Cu<sub>2</sub>Zr<sub>3</sub> (I4/mmm) by SevenNet-l3i5 (machine-learned potential) => volume 18.9 Å³ per atom